DFT results

Q: What does GGA-PBEsol give for TiRuAgGa in I-4m2 (on the lattice of TiRuAgAl)?
A: The density of states N(E) averaged over approximately EF ± 0.2 eV is 0.619 states/eV per atom, the Fermi-surface average of vF is 3.689 10⁵ m/s, the G_Hill is 25.74 GPa, the Young's modulus E in the Hill approximation is 73.55 GPa, the C11 is 204.3 GPa and the C12 is 202.5 GPa.